hydroxylated monoclinic ZrO2(001) surface (7.5 bridging OH/nm²), surface O atom (bonded to 2 Zr, and to Hf of the adsorbate; 0.7 Å below the adsorbate-free surface's top heavy atom; one of 2 alike) beside the adsorbed product of the step O-H* + Hf(NMe2)4 → O-Hf(NMe2)3* + HNMe2, coverage = 0.93/nm2 | HSE06 ΔSCF on r2SCAN+rVV10 geometries (remark: its lab check passed, but had no case like this; the product may have lower forms) | core-level O 1s binding energy (from the vacuum level of the adsorbate-free surface, calibrated to one measured line) 534.65 eV | core-level O 1s binding-energy shift (relative to the substrate's own line) -0.40 eV
(-111)-oriented monoclinic HfO2 with a hydroxylated surface holding 2.3 terminal OH, 2.3 bridged OH and 2.3 H2O per square nanometre, surface O atom (bonded to O and 3 Hf; 2.5 Å below the adsorbate-free surface's top heavy atom; one of 2 alike) beside reacted XeF2 (split into Xe (with no bond to the surface) and 2 × F (on Hf)), coverage = 0.76/nm2 | HSE06 ΔSCF on r2SCAN+rVV10 geometries (remark: its lab check passed, but had no case like this; other products may be lower; less sure, as electrons probably drifted into a level that the hole pulls down) | core-level O 1s binding energy (from the vacuum level of the adsorbate-free surface, calibrated to one measured line) 537.34 eV | core-level O 1s binding-energy shift (relative to the substrate's own line) 2.62 eV
anatase TiO2(001) hydroxylated to 4.7 terminal OH groups/nm², O atom (in CH3O3S; bonded to S; accepting an H bond from O) of reacted MeSO3H (split into CH3O3S (on Ti) and H (on O)), coverage = 0.78/nm2 | HSE06 ΔSCF on r2SCAN+rVV10 geometries (remark: its lab check passed, but had no case like this; the real surface's full reconstruction is left out; other products may be lower) | core-level O 1s binding energy (from the vacuum level of the adsorbate-free surface, calibrated to one measured line) 537.79 eV | core-level O 1s binding-energy shift (relative to the substrate's own line) 2.03 eV
adsorbate-free Co(0001), O atom (bonded to H and C, and to Co of the surface) of intact adsorbed CF3COOH, coverage = 1.19/nm2 | PBEsol ΔSCF on r2SCAN+rVV10 geometries (remark: its lab check passed, but had no case like this) | core-level O 1s binding energy (from the Fermi level, calibrated to one measured line) 533.11 eV